First-principles data

When the Zr-Al compound Zr3Al2 in P4/mbm is calculated with r2SCAN, the interband ε_2 at 0.5 eV is 52, the interband ε_2 at 0.75 eV is 29, the interband ε_2 at 1 eV is 21, the interband ε_2 at 1.25 eV is 15, the interband ε_2 at 1.5 eV is 12 and the interband ε_2 at 2 eV is 12.

We ran r2SCAN on ScIrGa3 in Pm-3m and found that its interband ε_2 at 0.5 eV is 65, its interband ε_2 at 0.75 eV is 44, its interband ε_2 at 1 eV is 27, its interband ε_2 at 1.25 eV is 23, its interband ε_2 at 1.5 eV is 21 and its interband ε_2 at 2 eV is 18.

We ran r2SCAN on the Sr-Sc-Ag compound SrSc4Ag5 in P4/mmm and found that its interband ε_2 at 3 eV is 7.9 and its interband ε_2 at 5 eV is 4.8.

When the Ba-Rh-Zn compound BaRh2Zn5 in Immm is calculated with r2SCAN, the interband ε_2 at 0.5 eV is 61, the interband ε_2 at 0.75 eV is 35, the interband ε_2 at 1 eV is 26, the interband ε_2 at 1.25 eV is 31, the interband ε_2 at 1.5 eV is 23 and the interband ε_2 at 2 eV is 13.

We ran r2SCAN on CaY5Ag4 in P4/mmm and found that its interband ε_2 at 3 eV is 5.3 and its interband ε_2 at 5 eV is 4.2.

When the Ca-Ga compound Ca3Ga4 in Immm is calculated with r2SCAN, the interband ε_2 at 0.5 eV is 17, the interband ε_2 at 0.75 eV is 19, the interband ε_2 at 1 eV is 18, the interband ε_2 at 1.25 eV is 17, the interband ε_2 at 1.5 eV is 20 and the interband ε_2 at 2 eV is 20.

We ran r2SCAN on the Sr-Rh compound SrRh in Cmcm and found that its interband ε_2 at 3 eV is 9.6 and its interband ε_2 at 5 eV is 4.7.

When the Dy-Ni-Al compound DyNi3Al9 in R32 is calculated with r2SCAN, the interband ε_2 at 0.5 eV is 25, the interband ε_2 at 0.75 eV is 13, the interband ε_2 at 1 eV is 17, the interband ε_2 at 1.25 eV is 20, the interband ε_2 at 1.5 eV is 22 and the interband ε_2 at 2 eV is 21.

We ran r2SCAN on the Ir-Zn compound IrZn2 in Cmcm and found that its interband ε_2 at 0.5 eV is 11, its interband ε_2 at 0.75 eV is 13, its interband ε_2 at 1 eV is 25, its interband ε_2 at 1.25 eV is 28, its interband ε_2 at 1.5 eV is 22 and its interband ε_2 at 2 eV is 20.

When Au4SnBi2Sb (gold tin bismuth antimonide) in I4/mmm is calculated with r²SCAN+rVV10, the interband ε_2 at 0.5 eV is 126, the interband ε_2 at 0.75 eV is 50, the interband ε_2 at 1 eV is 33, the interband ε_2 at 1.25 eV is 32, the interband ε_2 at 1.5 eV is 29 and the interband ε_2 at 2 eV is 21.

We ran r2SCAN on the Mg-Pt-Ga compound MgPtGa5 in P4/mmm and found that its interband ε_2 at 3 eV is 13 and its interband ε_2 at 5 eV is 5.8.

We ran r²SCAN+rVV10 on Fr2AgBr4 in I4/mmm and found that its interband ε_2 at 0.5 eV is 16, its interband ε_2 at 0.75 eV is 1.9, its interband ε_2 at 1 eV is 0.67, its interband ε_2 at 1.25 eV is 2.4, its interband ε_2 at 1.5 eV is 1.7 and its interband ε_2 at 2 eV is 1.7.

When 2H-NbS2 is calculated with r²SCAN+rVV10, the interband ε_2 at 0.5 eV is 3.6, the interband ε_2 at 0.75 eV is 9.3, the interband ε_2 at 1 eV is 10, the interband ε_2 at 1.25 eV is 8.9, the interband ε_2 at 1.5 eV is 8.6 and the interband ε_2 at 2 eV is 4.5.

When the Ba-Ag-In-Al compound Ba2AgIn3Al4 in P-4m2 is calculated with r2SCAN, the interband ε_2 at 3 eV is 16 and the interband ε_2 at 5 eV is 4.6.

When the Yb-Pt-Ga compound YbPt3Ga2 in P6/mmm is calculated with r2SCAN, the interband ε_2 at 3 eV is 6.1 and the interband ε_2 at 5 eV is 5.4.

We ran r2SCAN on the Ti-Ru-Ga compound Ti2RuGa2 in P4/mbm and found that its interband ε_2 at 0.5 eV is 42, its interband ε_2 at 0.75 eV is 46, its interband ε_2 at 1 eV is 44, its interband ε_2 at 1.25 eV is 32, its interband ε_2 at 1.5 eV is 30 and its interband ε_2 at 2 eV is 29.

We ran r2SCAN on the Zr-Pt-In compound Zr2Pt9In in P4/mmm and found that its interband ε_2 at 0.5 eV is 28, its interband ε_2 at 0.75 eV is 29, its interband ε_2 at 1 eV is 22, its interband ε_2 at 1.25 eV is 25, its interband ε_2 at 1.5 eV is 32 and its interband ε_2 at 2 eV is 38.

When the Ca-Y-Pt compound Ca2Y3Pt2 in C2/m is calculated with r2SCAN, the interband ε_2 at 0.5 eV is 63, the interband ε_2 at 0.75 eV is 46, the interband ε_2 at 1 eV is 34, the interband ε_2 at 1.25 eV is 24, the interband ε_2 at 1.5 eV is 21 and the interband ε_2 at 2 eV is 14.

When ZrV6P4 in P-6m2 is calculated with r2SCAN, the interband ε_2 at 0.5 eV is 52, the interband ε_2 at 0.75 eV is 51, the interband ε_2 at 1 eV is 55, the interband ε_2 at 1.25 eV is 37, the interband ε_2 at 1.5 eV is 28 and the interband ε_2 at 2 eV is 26.

We ran r2SCAN on the Pt-Tl compound PtTl2 in I4/mcm and found that its interband ε_2 at 3 eV is 12 and its interband ε_2 at 5 eV is 6.1.

We ran r2SCAN on the Zr-Nb-Ru compound Zr4NbRu5 in P4/mmm and found that its interband ε_2 at 3 eV is 24 and its interband ε_2 at 5 eV is 15.

When La6Ag3N2 in I4/mmm is calculated with r2SCAN, the interband ε_2 at 0.5 eV is 75, the interband ε_2 at 0.75 eV is 54, the interband ε_2 at 1 eV is 24, the interband ε_2 at 1.25 eV is 18, the interband ε_2 at 1.5 eV is 11 and the interband ε_2 at 2 eV is 7.6.

When Sc4AuAsTe2 in P2/m is calculated with r2SCAN, the interband ε_2 at 3 eV is 9.3 and the interband ε_2 at 5 eV is 8.6.

When the La-Pt-Zn-Ga compound LaPtZnGa2 in Imm2 is calculated with r2SCAN, the interband ε_2 at 0.5 eV is 51, the interband ε_2 at 0.75 eV is 41, the interband ε_2 at 1 eV is 41, the interband ε_2 at 1.25 eV is 31, the interband ε_2 at 1.5 eV is 26 and the interband ε_2 at 2 eV is 16.